First-principles data

Task: estimate the HSE06 (partly with r²SCAN force constants) + T-matrix and Boltzmann transport result for Ga on B's site in BN (F-43m) (neutral, 1e20 defects/cm³) (remark: the same calculation in r2SCAN missed its lab check).
Answer: lattice thermal conductivity at 300 K (with only the defect's mass change) 382 W/(m K) and lattice thermal conductivity at 300 K (with only the defect's force-constant change) 608 W/(m K)

Task: estimate the r²SCAN result for a substitutional titanium impurity at the hafnium site in baddeleyite-type HfO2 (charge 0).
Answer: Bader charge of Hf (mean over 2 atoms 3.5 Å from the defect's centre) 2.65 e, Bader charge of Hf (one atom 3.6 Å from the defect's centre) 2.65 e, Bader charge of O (one atom 3.7 Å from the defect's centre) -1.29 e, Bader charge of Hf (one atom 3.8 Å from the defect's centre) 2.65 e, Bader charge of Hf (one atom 3.9 Å from the defect's centre) 2.65 e and Bader charge of O (one atom 4.4 Å from the defect's centre) -1.35 e